We ran PBE0@PBE on CaMg2Sb2 (space group P-3m1) (+2.4% biaxial strain in the (10-10) plane) and found that its computed smallest direct gap is 2.716 eV.
We ran PBE on ordered Mg0.2Zn0.8S0.6Se0.4 (space group R3m) (-1.2% uniaxial strain parallel to [1-100]) and found that its computed smallest direct gap is 1.392 eV.
We ran HSE06@PBE on 6H-SiC ((0001) biaxial strain, ε_∥ = +2%, ε_⊥ = 0) and found that its computed smallest direct gap is 4.144 eV. Measurements on unstrained SiC (cubic, F-43m) find a smallest direct gap of 6.0 eV (300 K).
We ran PBE on ordered PbI0.25Br1.75 (space group Cm) and found that its computed smallest direct gap is 2.643 eV.
When ordered Al0.625In0.125Ga0.25P0.25As0.75 (space group Pm) is calculated with SCAN, the computed smallest direct gap is 1.553 eV.
When TiO2 (space group P3221) (+1.6% uniaxial strain parallel to [1-100]) is calculated with GW (G0W0 from PBE), the computed smallest direct gap is 5.684 eV. Experimentally, unstrained TiO2 (anatase, I41/amd) has a smallest direct gap of 3.5 eV.
We ran HSE06@PBE on ordered SnS0.5Se1.5 (space group P3m1) ((0001) biaxial strain, ε_∥ = +2%, ε_⊥ = 0) and found that its computed smallest direct gap is 1.318 eV.
When Sn2BiNbO6 (space group Amm2) is calculated with HSE06@PBE, the computed smallest direct gap is 3.479 eV.
When MgCaCl2Br2 (space group Cm) is calculated with HSE06@PBE, the computed smallest direct gap is 5.782 eV.
We ran PBE on alpha-Ga2O3 (-1.2% uniaxial strain parallel to [0001]) and found that its computed smallest direct gap is 2.627 eV. Experiment gives unstrained Ga2O3 (corundum, R-3c) a smallest direct gap of 5.32 eV.
We ran r2SCAN on ordered Ge0.5Si0.5O2 (space group C2221) (under biaxial strain of +1% in the (010) plane) and found that its computed smallest direct gap is 5.194 eV.
When YSc3InN5 (space group Cm) (+2% biaxial strain in the (010) plane) is calculated with mBJ, the computed smallest direct gap is 2.104 eV.